anatase TiO2 (I41/amd) with F on 1.56% of the O sites (9.1×10²⁰ cm⁻³), periodic array of neutral dopants, at the undoped r2SCAN lattice, no spin-orbit coupling by TASK on r2SCAN geometries (remark: not checked against measurements) → εF − εc for rigid undoped-host bands at matched electron concentration 0.302 eV, rigid-band density of states at the Fermi level of the undoped host at the same electron concentration 5.5e+21 per eV per cm³
W in Im-3m, ordered substitutional alloy with Cr occupying 1/16 of the W sites, W15Cr cell in Pm-3m, no net charge, uniaxial-stress tension in [100], other stress components zero by DFT (PBEsol) → true tensile stress at 1% strain 3.98 GPa, true tensile stress at 2.5% strain 9.54 GPa, true tensile stress at 5% strain 17.9 GPa, true tensile stress at 7.5% strain 24.4 GPa, true tensile stress at 10% strain 28.2 GPa, true tensile stress at 12.5% strain 28.9 GPa
amorphous SiO2 with 4.1 nm⁻² Si-CH3, one impact of a neutral 35 eV Ar atom, θi = 0°, impact parameters 0.98 Å to H (1.2 Å above the top) and 1.54 Å to H (1.4 Å above the top), T = 0 K, depth zero at the host's topmost atom and positive inward by r2SCAN molecular dynamics (remark: the total energy wasn't well conserved; one trajectory, not a mean; a learned potential made the glass) → potential energy change at 36.3 fs 8.88 eV, potential energy change at 40.5 fs 10.96 eV, potential energy change at 91.6 fs 14.14 eV, potential energy change at 221.8 fs 13.27 eV, potential energy change at 327.3 fs 10.97 eV, potential energy change at 485.2 fs 7.80 eV
corundum (Al2O3), Ag_Al center, net spin moment: 1 μB for charge -1, 0 μB for charge -2 by r2SCAN + one-dimensional multiphonon theory with HSE06 coupling (remark: from an extrapolated curve; other routes probably dominate; such values missed their lab check badly, and real capture can be far faster) → σp(T = 300 K) for direct multiphonon capture of a hole at a defect of charge -2 6.8e-21 cm²
subsurface P interstitial in Nb(110), areal phosphorus concentration 1.6 nm⁻², lowest-energy configuration with the atom 2.15–4.3 Å below the surface by RPBE on rescaled rev-vdW-DF2 geometries (remark: the same calculation in rev-vdW-DF2 missed its lab check on pure metals) → energy change on absorbing one phosphorus atom from PH3 gas, leaving 3/2 H2 in the gas phase (negative if energy is released) 0.10 eV, energy difference ΔE with respect to P at the surface adsorption site 2.00 eV
O vacancy near the interface between monoclinic HfO2(001) and amorphous SiO2, HfO2 on top, 2.2 Å into the amorphous SiO2 from interface 1, total charge 0, reaction: among the atoms of Si-Si + HCl, a step that breaks Si-Si and Cl-H and forms Hf-Cl, Hf-O, Si-Cl, Si-O and Si-H by RPBE (remark: one path at one site in one model; a more direct path may be much lower; HSE06 and r2SCAN have different tops; r2SCAN's zero-point terms may not suit the hybrids; not checked against measurements) → energy at the top of the minimum-energy path relative to the unreacted neutral site and isolated HCl 2.13 eV
gallium zinc oxide (amorphous, 5 Ga per 1 Zn), O atom (bonded to 2 Ga and 1 Zn; 3.08 Å from the defect) at interstitial H (charge -1; as H on metal; nearest metals Ga at 1.5 Å, Ga at 2.4 Å, Ga at 2.6 Å, Ga at 3.0 Å and Ga at 3.1 Å) by DFT (r2SCAN) (remark: such values missed their lab check; a learned potential made the glass; usually not the lowest form at this charge) → ¹⁷O QCC (C_Q) 5.71 MHz, EFG tensor asymmetry 0.20
Sn(CH3)4 + Si2H6 → SnH(CH3)3 + CH3SiH2SiH3 (gas-phase ligand exchange) by ωB97X-D3(BJ) → distance between the newly bonded Sn and H atoms in the first product 1.72 Å, Mayer bond order (MBO) of the newly formed Sn–H bond in the first product 0.93, Hirshfeld charge of Sn in the first product 0.47 e, Si-C distance (new bond, second product) 1.88 Å, Mayer bond order between the newly bonded Si and C atoms in the second product 1.11, Hirshfeld (stockholder) charge on the reaction-centre Si of the second product 0.23 e
clean (2×2)-reconstructed InP(111)A surface, reaction Si2H6(g) → SiH3* + SiH3* (dissociative adsorption; SiH3 goes to the In atom and SiH3 to the P atom) at two bonded surface atoms (bare In and bare P), 1.80 nm² surface cell by r2SCAN+rVV10 → transition-state interatomic distance of the Si–In bond made in the reaction 2.98 Å, transition-state interatomic distance of the Si–P bond made in the reaction 2.49 Å, TS bond length of the Si–Si bond that is cleaved 2.59 Å, lower bound on the imaginary frequency of the transition state 260 cm⁻¹
Sb2Te3, struck Te lattice atom, quintuple-layer tetradymite, 3 bonded Sb, 140 atoms at 0 K with the r2SCAN+rVV10 lattice, PKA direction roughly 3° from [11-20], 42° from pointing at a bonded neighbour, its line passing 0.2 Å from the Te atom 4.3 Å ahead, a single 8.29 eV recoil event by DFT (r2SCAN) (remark: not checked against measurements) → max. PE over trajectory frames (perfect lattice taken as zero) 6.10 eV
IrCp(CO)2 adsorbed on Ir(211) precovered with 1.6 (Cp) per nm², surface cell area 1.82 nm² by rev-vdW-DF2 → sum of net atomic Bader charges over the adsorbate -0.38 e, adsorbate-induced work function change 0.21 eV, highest adsorbate normal-mode frequency (harmonic approximation) 3138 cm⁻¹
MgO, Cd_Mg center, net spin moment: 1 μB for charge +1, 0 μB for charge 0 by HISS + one-dimensional multiphonon theory with HSE06 coupling (remark: such values missed their lab check badly, and real capture can be far faster) → σp(T = 300 K) for direct multiphonon capture of a hole at a defect of charge 0 1.9e-17 cm²